Simulation summary

r²SCAN with the coupling to phonons run on ZnPdY in P-62m finished: linear specific heat coefficient at the r2SCAN level = 8.91 mJ/(mol K²)
r²SCAN+rVV10 run on InLa2Te in Cmcm finished: shear modulus = 28 GPa, Young's modulus = 72 GPa